Calculated properties

Within r²SCAN+D3(BJ), Hf2SnSSe5 (space group P3m1) (+1.6% [11-20] uniaxial strain) is found to have a lowest optical phonon frequency at Γ (imaginary shown as negative) of 17.15 cm-1.